Computed values

Crystal, Space group, System, Theory, "δ_IS (Sn, rel. to CaSnO₃ or SnO₂) [mm/s]", ΔE_Q(Sn) [mm/s], Main component V_zz of the EFG tensor at Sn [×10²¹ V/m²], EFG asymmetry parameter η at the Sn site
La2Pd4InSn, P-3m1, 119Sn Mössbauer spectrum, r2SCAN, 1.69, -0.60, 7.30, 0.00